Calculated properties

| crystal | symmetry | method | remark | excess enthalpy over a mechanical mixture of Fm-3m PbS and Fm-3m CdS [meV per atom] |
|---|---|---|---|---|
| CdPbS2 | C2/m | DFT (r2SCAN) | doubtful: the cell and its end members may not have kept one structure | 24.81 |